{"formula": "Mo", "sg": "Im-3m", "case": "(001) surface, 15.8 Å film", "xc": "PBEsol", "work function [eV]": 3.9, "experiment": "work function 4.4 eV (single crystal, (001) face)"}
{"formula": "HfTaTe4", "sg": "P2/m", "case": "two-dimensional structure, 2-layer-thick film", "xc": "rev-vdW-DF2", "work function [eV]": 4.7}
{"formula": "Mo3InSe3", "sg": "P63/m", "case": "(0001) surface, 8.9 Å film", "xc": "LDA", "work function [eV]": 4.7}
{"formula": "Mo3Sn", "case": "(0001) thin film, ca. 9 Å thick, outermost tin exchanged for cadmium", "xc": "PBEsol", "work function [eV]": 5.0}